{"compound": "NiCo3", "space_group": "P4/mmm", "method": "DFT-PBEsol", "remark": "doubtful", "cell parameter a [angstrom]": 2.877, "cell parameter along the c axis [angstrom]": 10.22}
{"compound": "fluorine", "space_group": "Cmce", "system": "at p = 2 GPa", "experiment": "F2 (solid) at ambient pressure: density = 1.9 g/cm³", "method": "HSE06+D3", "cell parameter a [angstrom]": 4.863, "unit-cell edge length b [angstrom]": 3.313, "cell parameter along the c axis [angstrom]": 6.484, "density ρ [g/cm³]": 2.416, "mean nearest-neighbour distance [angstrom]": 1.388, "minimum first-shell distance around F [angstrom]": 1.388}